First-principles data

HSE06 gives Zn3MoN4 (Pnma, orthorhombic) a net magnetic moment μ of 0.00 μB/atom.